DFT results

When β-Al2Te3 (P2_1/c) is calculated with HSE06, the calculated band gap is 2.45 eV. As measured, Al2Te3 (phase not stated) has a band gap of 2.5 eV.

When Sr2HfGeO6 (Fm-3m) is calculated with r2SCAN, the calculated band gap is 5.38 eV.